{"compound": "CaCuScTe3", "space_group": "P2_1/m", "method": "r2SCAN + SOC", "remark": "The undoped crystal's own electrons and holes change the coefficient by 10 μV/K or more up to 10¹⁸ per cm³ at 300 K, up to 10¹⁹ at 600 K and up to 10²⁰ at 900 K, and the second set's often at heavier doping and lower temperature too. Those values, of which some even have their sign reversed, hang on the gap, and on giving electrons and holes the same relaxation time. r2SCAN usually makes a gap too narrow. HSE06 gives these bands a gap of 0.70 eV", "electrical conductivity per relaxation time σ/τ of the undoped material in its most conductive direction at 300 K [×10¹⁸ per Ω m s]": 0.020, "electrical conductivity per relaxation time σ/τ of the undoped material in its most conductive direction at 600 K [×10¹⁸ per Ω m s]": 0.67, "electrical conductivity per relaxation time σ/τ of the undoped material in its most conductive direction at 900 K [×10¹⁸ per Ω m s]": 2.7, "second-largest eigenvalue of the σ/τ tensor at zero doping and 300 K [×10¹⁸ per Ω m s]": 0.0098, "second-largest eigenvalue of the σ/τ tensor at zero doping and 600 K [×10¹⁸ per Ω m s]": 0.34, "second-largest eigenvalue of the σ/τ tensor at zero doping and 900 K [×10¹⁸ per Ω m s]": 1.3}
{"compound": "Bi2TeS2", "space_group": "R-3m", "method": "r2SCAN+rVV10", "remark": "without LO-TO splitting", "highest optical phonon frequency at Γ [cm^-1]": 243}
{"compound": "CaAlO(BO3)", "space_group": "Ccc2", "method": "r2SCAN", "average frequency weighted by the Ca partial VDOS [cm^-1]": 219, "average frequency weighted by the Al partial VDOS [cm^-1]": 486, "average frequency weighted by the B partial VDOS [cm^-1]": 907, "average frequency weighted by the O partial VDOS [cm^-1]": 500}
{"compound": "Na3BiO4", "space_group": "P2/c", "system": "temp. 600 K", "method": "r2SCAN", "cutoff frequency for 50% of the phonon heat transport [cm^-1]": 52, "cutoff frequency for 90% of the phonon heat transport [cm^-1]": 319}
{"compound": "Li4TaN3", "space_group": "Ibca", "method": "r2SCAN", "static dielectric constant": 10}
{"compound": "HoBi2O4Br", "space_group": "P4/mmm", "system": "temp. 600 K", "method": "r2SCAN", "median mean free path Λ of thermal energy carriers [nm]": 15, "median group speed of heat-conducting phonon modes [km s⁻¹]": 2.1, "median heat-carrier lifetime [ps]": 6.8}
{"compound": "MnAs2O4", "space_group": "P42/mbc", "method": "r2SCAN+U", "volume [Å³/atom]": 15}
{"compound": "K3Sb2(NO3)2F7", "space_group": "C2/m", "system": "mobile electrons", "method": "r2SCAN + SOC", "maximum PF/τ at 300 K [×10¹⁰ W/(m K² s)]": 11, "maximum PF/τ at 600 K [×10¹⁰ W/(m K² s)]": 12, "maximum PF/τ at 900 K [×10¹⁰ W/(m K² s)]": 12}
{"compound": "BeCdGe2As4", "space_group": "I-4", "method": "r2SCAN", "remark": "signs depend on the cell's orientation", "ionic contribution to the Pockels coefficient r41 [pm/V]": -0.73, "ionic contribution to the Pockels coefficient r63 [pm/V]": -0.96, "ionic contribution to the Pockels coefficient r51 [pm/V]": 0.00, "ionic contribution to the Pockels coefficient r13 [pm/V]": -0.07}
{"compound": "Cd3ZnTe4", "space_group": "P-43m", "system": "temp. 300 K", "method": "r2SCAN+rVV10", "3rd-order/2nd-order force ratio in percent for thermal displacements with classical statistics": 23, "percentage share of four-phonon interactions in the scattering of heat-conducting phonons": 27, "percentage contribution of tunneling to thermal conductivity": 3}
{"compound": "Zn4TeSe2S", "space_group": "I-42m", "system": "at 300 K", "method": "r2SCAN", "cutoff frequency for 50% of the phonon heat transport [cm^-1]": 40, "cutoff frequency for 90% of the phonon heat transport [cm^-1]": 82}
{"compound": "LiPtF6", "space_group": "R-3", "method": "r2SCAN", "nearest-neighbour bond length d(Pt–F) [Å]": 1.90, "nearest-neighbour bond length d(Li–F) [Å]": 2.00}
{"compound": "Rb3Mn2Cl7", "space_group": "I4/mmm", "method": "r2SCAN+U+rVV10", "hull distance [meV atom⁻¹]": 0.0, "ρ [g/cc]": 3.10, "lab value": "density 3.01 g/cm³ (Sr3Ti2O7 type, immersion)"}
{"compound": "SrMgF4", "space_group": "Cmcm", "system": "hole transport", "method": "r2SCAN + SOC", "remark": "The holes are so heavy that they may hop rather than move in bands, which the calculation assumes", "maximum PF/τ at 300 K [×10¹⁰ W/(m K² s)]": 14, "maximum PF/τ at 600 K [×10¹⁰ W/(m K² s)]": 20, "maximum PF/τ at 900 K [×10¹⁰ W/(m K² s)]": 22}
{"compound": "BaCoO2", "space_group": "P3121", "method": "r2SCAN+U", "average frequency weighted by the Ba partial VDOS [cm^-1]": 99, "average frequency weighted by the Co partial VDOS [cm^-1]": 207, "average frequency weighted by the O partial VDOS [cm^-1]": 336}
{"compound": "In2BiSb", "space_group": "I-42d", "method": "r2SCAN+rVV10", "remark": "without LO-TO splitting", "highest optical phonon frequency at Γ [cm^-1]": 174}